Calculated properties

Calculations on C2H4N2NiS4 (P21/c) with HSE06 hybrid DFT (remark: doubtful: it includes the strain energy of another functional's geometry) yield an E_form of -0.19 eV per atom.
Calculations on Sr4Hg3Ga (Pmm2) with r2SCAN meta-GGA yield an E_form of -0.52 eV per atom.
Calculations on InCdGaF6 (P312) with SCAN+rVV10 (remark: doubtful: it includes the strain energy of another functional's geometry) yield an E_form of -2.47 eV per atom.
With PET-OMAD-S (machine-learned potential), we obtain for enargite-type copper selenophosphate an E_form of -0.15 eV per atom.
Calculations on CuTlTe2 (I-42d) with DFT-LDA yield an E_form of 0.02 eV per atom. Experimentally, CuTlTe2 (phase not stated) has a formation enthalpy of -72.6 kJ/mol, or -0.188 eV/atom (298 K, EMF).
Calculations on Pt5Zn3 (Cmmm) with HSE06 hybrid DFT (remark: doubtful: it includes the strain energy of another functional's geometry) yield an E_form of -0.58 eV per atom.
Calculations on Na2MnS2 (Ibam) with rMS-RPBEl (remark: not the ground state; doubtful: it includes the strain energy of another functional's geometry) yield an E_form of -0.97 eV per atom.
Calculations on ordered Cs1.5Rb0.5KP (P3m1) with PBEsol+D3(BJ) (remark: doubtful: it includes the strain energy of another functional's geometry) yield an E_form of -0.27 eV per atom.
Calculations on Ti2RuSi2 (P4/mbm) with r2SCAN meta-GGA yield an E_form of -0.83 eV per atom.
With DFT-LDA, we obtain for Ge3SnS3Te (Amm2) (remark: doubtful: it includes the strain energy of another functional's geometry) an E_form of -0.25 eV per atom.
Calculations on Ti4MnPd3 (P4/mmm) with RPA@PBEsol (remark: doubtful: it includes the strain energy of another functional's geometry) yield an E_form of -0.51 eV per atom.
Calculations on BaPbTiSe4 (P21/m) with r2SCAN meta-GGA yield an E_form of -1.42 eV per atom.